{"formula": "ZnTe", "sg": "F-43m", "case": "(110) surface, 12.8 Å film", "xc": "LAK", "conduction band minimum below the vacuum level [eV]": 3.1, "measured": "ZnTe (cubic, F-43m): electron affinity = 3.53 eV (298 K)"}